First-principles data

When orthorhombic Hf₂PbGeO₈ in Cmm2, no. 35 is calculated with r²SCAN, the frequency of the lowest Γ-point optical mode (negative values denote imaginary frequencies) is 74.55 1/cm, the mean κ_lat (T = 300 K) is 11.26 W m-1 K-1 and the isotopically pure lattice thermal conductivity κ_pure at 300 K, averaged over x, y and z is 11.30 W m-1 K-1.